DFT results

Q: What does PBEsol+SOC give for intermetallic ThPtGa (No. 189)?
A: The highest phonon energy is 23 meV.

Q: What does PBEsol give for intermetallic Ca3Pd2Ga2 (No. 57)?
A: The highest phonon energy is 27 meV.

Task: estimate the r²SCAN result for Sr4RhZn3 (Pmm2).
Answer: highest phonon energy 24 meV

Q: What does r²SCAN give for intermetallic Pd2AgZn (No. 123)?
A: The highest phonon energy is 28 meV.

Q: What does PBEsol+SOC give for Ti3Mn2Pt (P4/mmm)?
A: The highest phonon energy is 46 meV.

Task: estimate the r²SCAN result for Cu6ZnGe (P-6m2).
Answer: highest phonon energy 30 meV

Q: What does PBEsol+SOC give for tantalum selenide (Ta5Se2) (No. 139)?
A: The highest phonon energy is 27 meV.

Q: What does r²SCAN give for intermetallic Sc3AgGa5 (No. 189)?
A: The highest phonon energy is 30 meV.

Q: What does r²SCAN give for L21 NdAu2In?
A: The highest phonon energy is 17 meV.

Task: estimate the r²SCAN result for strontium silicide (SrSi6) (No. 63).
Answer: highest phonon energy 54 meV

Q: What does r²SCAN give for yttrium cobalt boride (YCo2B2) (No. 139)?
A: The highest phonon energy is 79 meV.

Task: estimate the PBEsol+SOC result for iridium ditelluride (IrTe2) (No. 12).
Answer: highest phonon energy 26 meV